Computed values

[PET-OMat-S (machine-learned potential)] AlPtRuTi (space group P4mm), (110) surface, t_film = 11.1 Å: surface energy = 1.55 J/m2
[PET-MAD-S 1.6 (machine-learned potential)] AsPd₃Pt (space group C2/m): elastic Debye temperature = 259.9 K
[DFT-HSE06] GaHfPd (space group P6̄2c), Ni_Pd defect (10-fold site), 1/12 substitution: density of states within about 0.4 eV of the Fermi level = 0.254 states/eV per atom
[vdW-DF2] Ir₅Ti₆W (space group Cmmm), V_Ir× defect (site 3 of 3), simulation box of 36 atoms: density of states within about 0.4 eV of the Fermi level = 0.813 states/eV per atom
[BEEF-vdW] CoFe₄Ni₆Pt (space group P1): density of states within about 0.4 eV of the Fermi level = 0.981 states/eV per atom, spin polarisation near the Fermi level = -62.12 %, largest spin moment on one atom = 2.764 μB
[r2SCAN+rVV10] MoTaS4 (space group P-6m2), As substituting for S (next to 3 Mo), 1 in 16: density of states within about 0.4 eV of the Fermi level = 0.487 states/eV per atom
[DFT-r2SCAN] tetragonal H₆NO₄P, Ge_P defect, 1/4 substitution (remark: doubtful: the cell's symmetry or starting geometry may have kept it from a lower structure): largest spin moment on one atom = 0.210 μB
[DFT (LDA)] AlGaLaPd (space group R3m), (112̄0) surface, t_film = 6.4 Å: density of states within about 0.2 eV of the Fermi level = 0.916 states/eV per atom
[DFT-PBEsol] N₃WY (space group Pmc2₁), (010) surface, t_film = 11.8 Å: electron affinity = 3.79 eV
[DFT-r2SCAN] Fe₂Mn₂Ni₂Pd (space group Imm2): density of states within about 0.4 eV of the Fermi level = 0.636 states/eV per atom, spin polarisation near the Fermi level = -46.43 %, largest spin moment on one atom = 3.687 μB
[DFT-r2SCAN] low cristobalite (O₂Si), (101) surface, t_film = 8.2 Å: ionization potential = 8.98 eV [measured: O2Si (amorphous): ionisation energy = 9.4 eV]
[rev-vdW-DF2] Mo₃ReS₆Se₂ (space group Pmm2), Seᵢ× defect, simulation box of 24 atoms (remark: doubtful: the cells may differ in a second way, such as a distortion that only some of them made, so their differences needn't come from the stated change): density of states within about 0.4 eV of the Fermi level = 0.188 states/eV per atom
[PBEsol+D3(BJ)] Cs2TeCl4Br2 (space group I4/mmm), (100) surface, 3.8 Å film: electron affinity = 3.34 eV
[DFT-HSE06] EuIr2Si2 (space group I4/mmm), (100) surface, 4.1 Å film: work function = 4.31 eV
[HSE03] Ge₂NiTi (space group P4/nmm), (100) surface, t_film = 5.5 Å: calculated band gap = 0.00 eV
[DFT-PBEsol] AsBaGe (space group P6̄m2), (112̄0) surface, t_film = 13.7 Å: surface energy = 0.38 J/m2